## Fe5Si3 [P6_3/mcm], iron-site molybdenum (Mo_{Fe}) (15-fold site), 1-in-20 replacement
DFT-HSE06 results
remark: doubtful: the cell isn't fully relaxed
substitutional energy: -0.57 eV

## Zr3Ta4C7 [P-1]
DFT-r2SCAN results
a: 3.223 Å
lattice constant b: 3.223 Å
cell length c: 18.56 Å